| crystal | space group | case | method | energy relative to the Ccce structure [meV/atom] |
|---|---|---|---|---|
| AuPb$_{4}$ | No. 68 | starting from the Aba2 structure | SevenNet-l3i5 (machine-learned potential) | 0.000 |